Within HSE06+D3(BJ), MoTaSe4 (P-6m2) (on the lattice of MoVSe4) is found to have a softest optical mode frequency at q = 0 (negative if unstable) of 33.87 1/cm. Within hybrid DFT (HSE06), intermetallic Li$_{2}$Ga (Cmcm, orthorhombic) (-1% [010] uniaxial strain) is found to have a softest optical mode frequency at q = 0 (negative if unstable) of 76.79 1/cm. Within PET-OMAD-S+D3(BJ) (machine-learned potential), K4Cu4SeS3 (Imm2) (-2.4% biaxial strain in the (010) plane) is found to have a softest optical mode frequency at q = 0 (negative if unstable) of 67.02 1/cm. Within MACE-MPA-0 (machine-learned potential), intermetallic Rh$_{3}$PtAl$_{4}$ (P4/mmm, tetragonal) is found to have a softest optical mode frequency at q = 0 (negative if unstable) of 63.83 1/cm. Within DFT (r2SCAN), Sr2CdPbTe4 (P2/m) is found to have a softest optical mode frequency at q = 0 (negative if unstable) of 31.18 1/cm, a ⟨ε$_{∞}$⟩ of 8.401 and an isotropically averaged refractive index n(λ → ∞) of 2.898. Within hybrid DFT (HSE06), magnesium tin arsenide (MgSnAs$_{2}$) (Pna2$_{1}$, orthorhombic) (using the MgGeAs$_{2}$ cell parameters) is found to have a softest optical mode frequency at q = 0 (negative if unstable) of 32.54 1/cm. Within DFT (LDA), rubidium rhodium oxide (RbRhO$_{2}$) (R$\bar{3}$m, rhombohedral) is found to have a softest optical mode frequency at q = 0 (negative if unstable) of 110.8 1/cm. Within DFT-PBEsol, F$_{3}$O$_{4}$SbSn$_{3}$ (R3, rhombohedral) is found to have a softest optical mode frequency at q = 0 (negative if unstable) of 50.77 1/cm, a ⟨ε$_{∞}$⟩ of 4.535, an isotropically averaged refractive index n(λ → ∞) of 2.130 and a birefringence (n$_{e}$ − n$_{o}$) of 0.213. AsB$_{2}$P (Pmc2$_{1}$, orthorhombic) was studied in DFT (r2SCAN), where its softest optical mode frequency at q = 0 (negative if unstable) equals 146.2 1/cm. Within DFT (LDA), Ba$_{2}$MgO$_{6}$Se (Fm$\bar{3}$m, cubic) is found to have a softest optical mode frequency at q = 0 (negative if unstable) of 142.1 1/cm. strontium zinc silicide (Sr$_{2}$ZnSi$_{3}$) (Cm, monoclinic) was studied in DFT-PBEsol, where its softest optical mode frequency at q = 0 (negative if unstable) equals 89.50 1/cm, its λ equals 0.447 and its electron mean free path λ (300 K) equals 5.347 nm. Within PET-OMat-S (machine-learned potential), copper nickel zirconium oxide (Cu$_{2}$NiZrO$_{4}$) (P2/m, monoclinic) is found to have a softest optical mode frequency at q = 0 (negative if unstable) of 29.49 1/cm. Within r2SCAN+D3(BJ)-ATM, K3Ca2F7 (I4/mmm) is found to have a softest optical mode frequency at q = 0 (negative if unstable) of -38.54 1/cm, a ⟨ε$_{∞}$⟩ of 1.958, an isotropically averaged refractive index n(λ → ∞) of 1.399 and a birefringence (n$_{e}$ − n$_{o}$) of 0.003. rubidium gold silver telluride (Rb$_{2}$AuAgTe$_{2}$) (C2/m, monoclinic) was studied in PET-OMAD-S (machine-learned potential), where its softest optical mode frequency at q = 0 (negative if unstable) equals 15.36 1/cm. Within hybrid DFT (HSE06), rutile tantalum(IV) oxide (P4$_{2}$/mnm, tetragonal) is found to have a softest optical mode frequency at q = 0 (negative if unstable) of 86.41 1/cm. Within DFT (LDA), AlAsCdS (R3m, rhombohedral) (using the CdGaAsS cell parameters) is found to have a softest optical mode frequency at q = 0 (negative if unstable) of 57.03 1/cm. Within DFT (r2SCAN), intermetallic TaNbV$_{3}$ (Cm, monoclinic) is found to have a softest optical mode frequency at q = 0 (negative if unstable) of 130.0 1/cm. beryllium mercury selenide (BeHg$_{4}$Se$_{5}$) (I$\bar{4}$, tetragonal) was studied in MACE-MPA-0 (machine-learned potential), where its softest optical mode frequency at q = 0 (negative if unstable) equals 23.62 1/cm. indium sulphide (R$\bar{3}$c, rhombohedral) ((11$\bar{2}$0) in-plane biaxial strain of -2%) was studied in DFT (r2SCAN), where its softest optical mode frequency at q = 0 (negative if unstable) equals 65.35 1/cm. Sc2S2Te (P-3m1) was studied in DFT-PBEsol, where its softest optical mode frequency at q = 0 (negative if unstable) equals 84.50 1/cm. Zn₄SSeTe₂ (P4̄2m, no. 111) was studied in PET-MAD-S 1.6 (machine-learned potential), where its softest optical mode frequency at q = 0 (negative if unstable) equals 63.34 1/cm, its isotropic average of the lattice thermal conductivity tensor at room temperature equals 12.90 W m-1 K-1, its lattice thermal conductivity perpendicular to the c axis at room temperature equals 13.09 W m-1 K-1, its lattice contribution to the c-axis thermal conductivity at room temperature equals 12.54 W m-1 K-1 and its mean κ$_{lat}$ of the monoisotopic crystal at room temperature equals 13.49 W m-1 K-1. Within DFT-PBEsol, gallium nitride (Ga$_{2}$N) (I4$_{1}$/amd, tetragonal) is found to have a softest optical mode frequency at q = 0 (negative if unstable) of -208.5 1/cm. Within DFT (r2SCAN), Mg$_{2}$N$_{4}$SiSn (I$\bar{4}$2m, tetragonal) (15 GPa) is found to have a softest optical mode frequency at q = 0 (negative if unstable) of 208.4 1/cm, an isotropic average of the lattice thermal conductivity tensor at room temperature of 62.72 W m-1 K-1, a lattice thermal conductivity perpendicular to the c axis at room temperature of 67.82 W m-1 K-1, a lattice contribution to the c-axis thermal conductivity at room temperature of 52.52 W m-1 K-1 and a mean κ$_{lat}$ of the monoisotopic crystal at room temperature of 71.08 W m-1 K-1. Within DFT (r2SCAN), Cd$_{4}$S$_{6}$SeZn$_{3}$ (R3m, rhombohedral) (2 GPa) is found to have a softest optical mode frequency at q = 0 (negative if unstable) of 22.67 1/cm. lead lanthanum titanium oxide (PbLa$_{2}$TiO$_{6}$) (R$\bar{3}$, rhombohedral) was studied in SevenNet-0 (machine-learned potential), where its softest optical mode frequency at q = 0 (negative if unstable) equals 69.17 1/cm. Al$_{3}$Nb$_{2}$TaTi$_{3}$W$_{3}$ (Imm2, orthorhombic) ((001) in-plane biaxial strain of +2%) was studied in DFT (r2SCAN), where its softest optical mode frequency at q = 0 (negative if unstable) equals 73.17 1/cm. magnesium tin zinc oxide (Mg$_{2}$SnZnO$_{4}$) (Pmm2, orthorhombic) was studied in DFT-PBEsol, where its softest optical mode frequency at q = 0 (negative if unstable) equals 92.44 1/cm, its ⟨ε$_{∞}$⟩ equals 6.049 and its isotropically averaged refractive index n(λ → ∞) equals 2.459. lanthanum lutetium oxide (Pnma, orthorhombic) was studied in DFT (r2SCAN), where its softest optical mode frequency at q = 0 (negative if unstable) equals 75.67 1/cm. Within DFT-PBEsol, intermetallic MgRh$_{2}$Al (P4/mmm, tetragonal) is found to have a softest optical mode frequency at q = 0 (negative if unstable) of 140.1 1/cm, a ρ$_{ab}$ (phonon-limited, 300 K) of 3.042 micro-ohm cm, a c-axis electron-phonon resistivity at room temperature of 3.335 micro-ohm cm, a λ of 0.103 and an electron mean free path λ (300 K) of 37.69 nm. calcium tungsten oxide (P2/c, monoclinic) was studied in DFT-PBEsol, where its softest optical mode frequency at q = 0 (negative if unstable) equals 78.54 1/cm, its ⟨ε$_{∞}$⟩ equals 4.224 and its isotropically averaged refractive index n(λ → ∞) equals 2.055. Experiment gives CaWO4 (I41/a) an electronic permittivity of 3.5 (single crystal, along c) and a refractive index of 1.94 (at 420 nm). yttrium niobium sulfide (Y$_{6}$NbS$_{12}$) (R$\bar{3}$, rhombohedral) was studied in MACE-MPA-0 (machine-learned potential), where its softest optical mode frequency at q = 0 (negative if unstable) equals -107.8 1/cm. Within DFT-PBEsol, cobalt aluminum germanide (Co$_{2}$Al$_{2}$Ge) (P$\bar{3}$m1, trigonal) is found to have a softest optical mode frequency at q = 0 (negative if unstable) of 155.9 1/cm.